When the C–Si complex (C_O–Si_Hf) in m-HfO₂ is calculated with DFT-HSE06, the (4+/3+) charge transition level above the VBM is 2.56 eV, the (4+/3+) charge transition level below the CBM is 3.13 eV, the (3+/2+) charge transition level above the VBM is 2.66 eV, the (3+/2+) charge transition level below the CBM is 3.02 eV, the (2+/2−) charge transition level above the VBM is 3.42 eV and the (2+/2−) charge transition level below the CBM is 2.27 eV.